Calculated properties

With DFT (r2SCAN), we obtain for BO4V (I-4, No. 82) a bulk modulus of 20 GPa.
With DFT (r2SCAN), we obtain for Ca2Pd5Zn2In (P4/mbm) a λ at the reflectance dip of 530 nm and a reflectivity at the dip wavelength of 49 %.
With r²SCAN+rVV10, we obtain for RaIn2Te4 (I422) a formation energy of -0.93 eV/atom.
With r²SCAN+rVV10 shifted to the HSE06 gap, we obtain for alpha-hafnium nitride iodide a refractive index extrapolated to infinite wavelength of 2.39, an ion-clamped dielectric constant of 5.71, a 589 nm refractive index of 2.52, a Δn (long-wavelength limit) of 0.269, an optical anisotropy Δn (589 nm) of 0.344 and an optical absorption edge at 1 μm⁻¹ (direct transitions only) of 2.84 eV.
Calculations on Cl6HgNpSn (P312, No. 149) with r²SCAN+rVV10 yield a hole effective mass mh* in the (001) plane of 2.2 mₑ and a hole effective mass along c of 1.9 mₑ.
Calculations on Ca3In2As4 (Pnnm) with r²SCAN + SOC yield a SOC-corrected r2SCAN band gap of 0.63 eV.
Calculations on Ge4La2Rh3Sn (P-4m2, No. 115) with DFT (r2SCAN) yield a bare conduction-electron plasma energy Ep of 4.01 eV, a minimum unscreened plasma energy over polarizations of 1.85 eV, a lowest plasmon excitation energy of 15.39 eV, an αs (opaque sample) of 45 %, a luminous transmittance T_lum for a 10 nm thin film of 28 % and a spectral extent of optical hyperbolicity of 0.00 eV.
Calculations on CaGe2Ni4 (P4_2/mnm, No. 136) with DFT (r2SCAN) yield a calcium electric field gradient (Vzz) of -0.94 ×10²¹ V/m², an EFG asymmetry (Ca) of 0.14, a size of the Ca NMR quadrupolar coupling CQ of 0.927 MHz, a highest-frequency Ca NQR line of 0.198 MHz, a nickel electric field gradient (Vzz) of 1.07 ×10²¹ V/m² and an EFG asymmetry (Ni) of 0.64.
With DFT (r2SCAN), we obtain for NiS6Ta3 (P6_322, No. 182) a slope of ln(magnetic moment) vs. ln(volume) of 0.39 and a bulk modulus −V(∂P/∂V) of 88.4 GPa.
With DFT (r2SCAN), we obtain for Pt2SrZn2 (P4/nmm, No. 129) an interband part of Im ε(ω) at a photon energy of 0.5 eV of 43, an interband part of Im ε(ω) at a photon energy of 0.75 eV of 34, an interband part of Im ε(ω) at a photon energy of 1 eV of 39, an interband part of Im ε(ω) at a photon energy of 1.25 eV of 37, an interband part of Im ε(ω) at a photon energy of 1.5 eV of 32 and an interband part of Im ε(ω) at a photon energy of 2 eV of 18.
With r²SCAN+rVV10 shifted to the HSE06 gap, we obtain for C16H12N4O2S (P-1) a refractive index extrapolated to infinite wavelength of 2.56, an ion-clamped dielectric constant of 6.56, a Δn (long-wavelength limit) of 2.025, an optical anisotropy Δn (589 nm) of 2.179, an optical absorption edge at 1 μm⁻¹ (direct transitions only) of 1.25 eV and a calculated absorption onset relative to the band gap of 0.00 eV.
Calculations on LiWMoO3(PO4)2 (Cm) with hybrid DFT (HSE06) yield a calculated Eg of 2.47 eV.
Calculations on InIrY2 (P4/mmm, No. 123) with DFT (r2SCAN) yield a density of states at the Fermi level with spin-orbit coupling of 0.49 per eV per atom.
Calculations on In3La3PtRh2 (P-62m, No. 189) with DFT (r2SCAN) yield a perceptual lightness L* of 77, an a* coordinate in CIELAB color space of -2, a b* value of 1 and a C*ab of 3.
Calculations on La2MgAg2 (P4/mbm) with DFT (r2SCAN) yield an average QTAIM atomic volume of La of 25.9 Å³, an average QTAIM atomic volume of Mg of 20.0 Å³ and an average QTAIM atomic volume of Ag of 33.6 Å³.
Calculations on AlC3Sc3 (Pnma, No. 62) with DFT (r2SCAN) yield an average QTAIM atomic volume of Sc of 9.9 Å³, an average QTAIM atomic volume of Al of 4.6 Å³ and an average QTAIM atomic volume of C of 18.4 Å³.
With DFT (r2SCAN), we obtain for AgBHg2S4 (Pmn2_1, No. 31) a b-axis hole mass mh,b of 0.83 mₑ, a hole effective mass along c of 1.4 mₑ and an a-axis hole mass mh,a of 1.5 mₑ.
With DFT (r2SCAN), we obtain for Bi2Rh3Te2 (P2_1/c, No. 14) an average QTAIM atomic volume of Rh of 18.7 Å³, an average QTAIM atomic volume of Bi of 25.1 Å³ and an average QTAIM atomic volume of Te of 26.6 Å³.
With r²SCAN+U, we obtain for LiNa3NiO6Te (C2, No. 5) a m*_DOS (electrons) of 0.47 mₑ, an effective density of states for electrons at T = 300 K of 8.1e+18 cm⁻³, an energy separation to the next conduction band of the same spin of 1.03 eV, a hole eff. mass of 20 mₑ, a hole DOS effective mass of 12 mₑ and an effective density of states for holes at T = 300 K of 1e+21 cm⁻³.
Calculations on Ca2Cl7Cs2K (I4/mmm, No. 139) with r²SCAN+rVV10 yield a ⟨q_Bader⟩(Cs) of 0.87 e, a ⟨q_Bader⟩(K) of 0.91 e, a ⟨q_Bader⟩(Ca) of 1.58 e and a ⟨q_Bader⟩(Cl) of -0.83 e.
Calculations on AgIn3LaPt2Y2 (Amm2, No. 38) with DFT (r2SCAN) yield a spectral extent of optical hyperbolicity of 0.00 eV and a mean ε2 over 800–2500 nm (interband only, no Drude term) of 29.
With r²SCAN+rVV10, we obtain for ordered ZrI1.5Cl1.5 (P-62m, No. 189) a calculated Eg of 0.33 eV.
With DFT (r2SCAN), we obtain for Ge5Rh3Sm2 (Ibam, No. 72) (remark: metallic, and in good metals electrons carry most of the heat) a ratio of bulk modulus to shear modulus of 2.64, a speed of longitudinal sound waves of 4.75 km/s, a transverse sound velocity of 2.38 km/s, an average elastic wave velocity vm of 2.67 km/s, a Debye temp. of 303 K and a κL,min of 0.77 W/(m K).
With DFT (r2SCAN), we obtain for AgLa4O7 (C2/m, No. 12) a modulus of elasticity in shear of 51.3 GPa, a Young's modulus E of 135 GPa, a Poisson's ratio of 0.31, a theoretical density of 6.80 g/cc, a bulk modulus −V(∂P/∂V) of 110 GPa and a universal elastic anisotropy index of 1.5.
With DFT (r2SCAN), we obtain for B2CErNi2 (I4/mmm, No. 139) an average volume per atom of 10.6 Å³ per atom.
Calculations on Mg2NiRuGe2 (Ibam) with DFT (r2SCAN) yield a Ni 3d orbital occupancy per atom of 9.0, a mean energy of the filled nickel 3d states measured from the Fermi level of -2.15 eV, a Ru 4d orbital occupancy per atom of 7.7, a mean energy of the filled ruthenium 4d states measured from the Fermi level of -2.65 eV, a Ge 4s orbital occupancy per atom of 1.6 and a mean energy of the filled germanium 4s states measured from the Fermi level of -9.22 eV.
Calculations on Cu3Rh4Sb (I4/mmm, No. 139) with DFT (r2SCAN) yield a ρλ along the worst axis of 9.81 ×10⁻¹⁶ Ω m².
With DFT (r2SCAN), we obtain for Rh2SrZn (R-3m, No. 166) a bare conduction-electron plasma energy Ep of 2.56 eV, a minimum unscreened plasma energy over polarizations of 1.27 eV, a lowest plasmon excitation energy of 6.38 eV, an αs (opaque sample) of 48 %, a luminous transmittance T_lum for a 10 nm thin film of 37 % and a spectral extent of optical hyperbolicity of 0.00 eV.
Calculations on Cd2FO4P (C2/c, No. 15) with DFT (r2SCAN) yield a conduction-band effective mass along b of 0.40 mₑ, an effective electron mass at 2° to the ab-plane normal of 0.42 mₑ and a me* at 2° from a of 0.43 mₑ.
With DFT (r2SCAN), we obtain for IrLaSn5 (P4/mmm, No. 123) a perceptual lightness L* of 83, an a* coordinate in CIELAB color space of -3, a b* value of 0.00 and a C*ab of 3.
With DFT (r2SCAN), we obtain for CoGa5Yb (P4/mmm, No. 123) an interband part of Im ε(ω) at a photon energy of 0.5 eV of 40, an interband part of Im ε(ω) at a photon energy of 0.75 eV of 35, an interband part of Im ε(ω) at a photon energy of 1 eV of 30, an interband part of Im ε(ω) at a photon energy of 1.25 eV of 29, an interband part of Im ε(ω) at a photon energy of 1.5 eV of 26 and an interband part of Im ε(ω) at a photon energy of 2 eV of 25.
With r²SCAN+rVV10, we obtain for GdPdBi (F-43m) an average volume per atom of 25.0 Å³ per atom.